LDA gives W replacing Li in LiNiZn2 (Fm-3m, cubic) (x_W = 25%) a near-Fermi-level density of states (DOS, window half-width ≈ 0.4 eV) of 0.435 states/eV per atom.

r²SCAN gives Mn replacing Fe in FeCoNi2B4 (Pm, monoclinic) (1-in-4 replacement) a near-Fermi-level density of states (DOS, window half-width ≈ 0.4 eV) of 0.395 states/eV per atom.

r2SCAN+rVV10 predicts that VMoN2 (P-3m1, trigonal) has a near-Fermi-level density of states (DOS, window half-width ≈ 0.4 eV) of 0.437 states/eV per atom.

LDA predicts that WSiC2 (P3m1, trigonal) has a near-Fermi-level density of states (DOS, window half-width ≈ 0.4 eV) of 0.297 states/eV per atom.

PBE+SOC gives an atomically thin sheet of NbMoS2Se2 (remark: doubtful) a near-Fermi-level density of states (DOS, window half-width ≈ 0.4 eV) of 0.500 states/eV per atom.

r²SCAN predicts that TiAl3O6 (R3, rhombohedral) (remark: doubtful) has a near-Fermi-level density of states (DOS, window half-width ≈ 0.4 eV) of 0.269 states/eV per atom and a spin polarisation in the vicinity of the Fermi level of 99.98 %.

optB86b-vdW gives Sn2Pb2Si4C5Ge3 (Pm) a near-Fermi-level density of states (DOS, window half-width ≈ 0.4 eV) of 0.191 states/eV per atom.

PBE+D3(BJ) predicts that Cu replacing Li in NaLiHg (P-6m2, hexagonal) (1-in-12 replacement) has a near-Fermi-level density of states (DOS, window half-width ≈ 0.4 eV) of 0.457 states/eV per atom.

GGA-PBE gives CoPdAs (Pnma, orthorhombic) a near-Fermi-level density of states (DOS, window half-width ≈ 0.4 eV) of 0.484 states/eV per atom.

GGA-PBEsol predicts that Ti6BGaSi (P-6, hexagonal) (remark: doubtful) has a near-Fermi-level density of states (DOS, window half-width ≈ 0.4 eV) of 0.901 states/eV per atom.

MS2 predicts that Ru2Co2Pt3Ge2Si2 (P3m1, trigonal) has a near-Fermi-level density of states (DOS, window half-width ≈ 0.4 eV) of 0.490 states/eV per atom, a spin polarisation in the vicinity of the Fermi level of -2.59 % and a highest spin magnetic moment among all atomic sites of 1.757 μ_B.

r2SCAN+SOC predicts that HfNbAlC (P-3m1, trigonal) has a near-Fermi-level density of states (DOS, window half-width ≈ 0.4 eV) of 0.327 states/eV per atom.

LDA predicts that VPt3 (Pm-3m, cubic) has a near-Fermi-level density of states (DOS, window half-width ≈ 0.4 eV) of 1.068 states/eV per atom, a spin polarisation in the vicinity of the Fermi level of 59.15 % and a highest spin magnetic moment among all atomic sites of 1.268 μ_B. When VPt3 (phase not stated) is measured, the ordered moment is 1 μB (for V, 1.7 K, atomically ordered).

GFN1-xTB (tight binding) predicts that B3N2P (P3m1, trigonal) has a near-Fermi-level density of states (DOS, window half-width ≈ 0.4 eV) of 0.000 states/eV per atom.

r²SCAN predicts that Ta3NbC4 (Cmmm) has a near-Fermi-level density of states (DOS, window half-width ≈ 0.4 eV) of 0.305 states/eV per atom.

GGA-PBE predicts that ZnCdTe2 (P4/mmm, tetragonal) has a near-Fermi-level density of states (DOS, window half-width ≈ 0.4 eV) of 0.397 states/eV per atom.

rVV10 gives SbOBr3 (C2/m) (remark: doubtful: the average over energy may be far from the value at the Fermi level itself, and can even change the other way) a near-Fermi-level density of states (DOS, window half-width ≈ 0.4 eV) of 0.414 states/eV per atom.

GGA-PBE predicts that the neutral Hf vacancy (next to 6 N) in Hf4CN3 (Pm-3m, cubic) (calculated in a cell of 32 atoms) has a near-Fermi-level density of states (DOS, window half-width ≈ 0.4 eV) of 0.225 states/eV per atom.

AM05 predicts that neutral antisite Co on the B sublattice in YCo3B2 (P6/mmm, hexagonal) (calculated in a cell of 36 atoms) has a near-Fermi-level density of states (DOS, window half-width ≈ 0.4 eV) of 0.720 states/eV per atom, a spin polarisation in the vicinity of the Fermi level of -12.71 %, a M_tot per cell of 2.474 μ_B and a highest spin magnetic moment among all atomic sites of 1.329 μ_B.

LDA gives Cr substituting for Fe in V2MnFe (P4/mmm) (25% Cr) a near-Fermi-level density of states (DOS, window half-width ≈ 0.4 eV) of 0.808 states/eV per atom, a M_tot per cell of 0.000 μ_B, a highest spin magnetic moment among all atomic sites of 0.000 μ_B and a spin polarisation in the vicinity of the Fermi level of 14.55 %.

GGA-PBEsol predicts that Ca replacing Ba in Ba2ZrRuO6 (P4/mmm, tetragonal) (1-in-8 replacement) has a near-Fermi-level density of states (DOS, window half-width ≈ 0.4 eV) of 0.382 states/eV per atom, a spin polarisation in the vicinity of the Fermi level of -4.04 %, a M_tot per cell of 4.585 μ_B and a highest spin magnetic moment among all atomic sites of 0.606 μ_B.

TPSS gives Cu (Fm-3m) a near-Fermi-level density of states (DOS, window half-width ≈ 0.4 eV) of 0.293 states/eV per atom.

GGA-PBEsol predicts that a neutral Nb vacancy in TiNbC (P3m1) (27-atom cell) has a near-Fermi-level density of states (DOS, window half-width ≈ 0.4 eV) of 0.827 states/eV per atom.

GGA-PBEsol gives a neutral Al-on-Rh antisite in RhCoAl2 (P4/mmm) (32-atom cell) a near-Fermi-level density of states (DOS, window half-width ≈ 0.4 eV) of 0.430 states/eV per atom, a spin polarisation in the vicinity of the Fermi level of 6.90 %, a M_tot per cell of 2.057 μ_B and a highest spin magnetic moment among all atomic sites of 0.371 μ_B.